Simulation summary

[PET-OMAD-S (machine-learned potential)] AgAlCu (Imma): E_form = -0.12 eV atom⁻¹
[SevenNet-0 (machine-learned potential)] Ge3O8Sr5 (I4mm): min. optical phonon freq. at Γ (imag. as negative) = -178.7 1/cm
[GGA-PBEsol] Ag2Ba2HfSSe4 (Cm): volume per atom = 25.1 Å^3/atom
[HSE06 hybrid DFT] Al3As5Ga4P2 (R3m) (remark: doubtful: it includes the strain energy of another functional's geometry): E_form = -0.56 eV atom⁻¹
[HSE06 hybrid DFT] Co4In3Mg (P4/mmm): density of electronic states g(E) within roughly 0.2 eV on either side of the Fermi level = 0.221 states/eV per atom, isotropic shear modulus μ (Hill approximation) = 88.75 GPa, aggregate Young's modulus Y (VRH) = 220.8 GPa, elastic constant C11 = 269.7 GPa, elastic constant C12 = 65.56 GPa, elastic constant C13 = 96.04 GPa
[r2SCAN meta-GGA] As2N2OSTh4 (C222): ρ_calc = 8.972 g/cm3, avg. NN distance r_NN = 2.572 Å, lattice parameter along the a axis = 5.758 Å, unit-cell edge length b = 12.86 Å, c-axis lattice parameter = 5.769 Å, average of the 20 shortest interatomic distances from the As site = 3.713 Å
[HSE06 hybrid DFT] FeMnSe3 (P2_1/m): maximum local spin moment = 3.826 μB
[PET-MAD-S 1.6 (machine-learned potential)] Mg4Pd3In (P4/mmm), +1.2% uniaxial strain along [001]: volume per atom = 17.0 Å^3/atom